K6CdO4 (P63mc) by r2SCAN with independent particles and HSE06's gap, at long wavelengths → long-wavelength birefringence in the independent-particle approximation 0.004, long-wavelength refractive index (IPA) 1.76
cubic Al3 Cd2 O6 (I-43m) by r2SCAN with independent particles and HSE06's gap, at long wavelengths → long-wavelength birefringence in the independent-particle approximation 0.000, long-wavelength refractive index (IPA) 1.86
monoclinic O5 Rb6 Zn2 (C2/m) by r2SCAN+rVV10 with independent particles and HSE06's gap, at long wavelengths → long-wavelength birefringence in the independent-particle approximation 0.073, long-wavelength refractive index (IPA) 1.75
orthorhombic O4 Se1 Te1 (Ima2) by r2SCAN with independent particles and HSE06's gap, at long wavelengths → long-wavelength birefringence in the independent-particle approximation 0.274, long-wavelength refractive index (IPA) 2.06
RbLaO2 (R-3m) by r2SCAN with independent particles and G0W0's gap, at long wavelengths → long-wavelength birefringence in the independent-particle approximation 0.076, long-wavelength refractive index (IPA) 1.81
rhombohedral B4 Hg6 O9 (R3) by r2SCAN with independent particles and HSE06's gap, at long wavelengths → long-wavelength birefringence in the independent-particle approximation 0.144, long-wavelength refractive index (IPA) 2.06
hexagonal B1 Ba3 O3 P1 (P6_3/mmc) by r2SCAN with independent particles and G0W0's gap, at long wavelengths → long-wavelength birefringence in the independent-particle approximation 0.019, long-wavelength refractive index (IPA) 2.11
cubic perovskite CsSnF3 by r2SCAN with independent particles and HSE06's gap, at long wavelengths → long-wavelength birefringence in the independent-particle approximation 0.000, long-wavelength refractive index (IPA) 1.86
orthorhombic Bi1 Br1 S1 (Pnma) by r2SCAN+rVV10 with independent particles and r2SCAN+rVV10's gap, at long wavelengths → long-wavelength birefringence in the independent-particle approximation 0.108, long-wavelength refractive index (IPA) 2.82
tetragonal Br5 Cs1 Sn2 (I4/mcm) by r2SCAN+rVV10 with independent particles and HSE06's gap, at long wavelengths → long-wavelength birefringence in the independent-particle approximation 0.089, long-wavelength refractive index (IPA) 2.18
monoclinic Cl6 Cu2 Zr1 (Cm) by r2SCAN+rVV10 with independent particles and HSE06's gap, at long wavelengths → long-wavelength birefringence in the independent-particle approximation 0.187, long-wavelength refractive index (IPA) 2.03
monoclinic Ag3 Cs2 I7 (Pm) by r2SCAN+rVV10 with independent particles and HSE06's gap, at long wavelengths → long-wavelength birefringence in the independent-particle approximation 0.900, long-wavelength refractive index (IPA) 2.30
Cu2ZrBr6 (P-3) by r2SCAN+rVV10 with independent particles and HSE06's gap, at long wavelengths → long-wavelength birefringence in the independent-particle approximation 0.216, long-wavelength refractive index (IPA) 2.21
NbBrCl3 (C2/m) by r2SCAN+rVV10 with independent particles and HSE06's gap, at long wavelengths → long-wavelength birefringence in the independent-particle approximation 0.347, long-wavelength refractive index (IPA) 2.28
orthorhombic Na2 O2 Sn1 (Pbca) by r2SCAN+rVV10 with independent particles and HSE06's gap, at long wavelengths → long-wavelength birefringence in the independent-particle approximation 0.211, long-wavelength refractive index (IPA) 2.07
Tl2PoI6 (Fm-3m) by r2SCAN+rVV10 with independent particles and r2SCAN+rVV10's gap, at long wavelengths → long-wavelength birefringence in the independent-particle approximation 0.000, long-wavelength refractive index (IPA) 2.73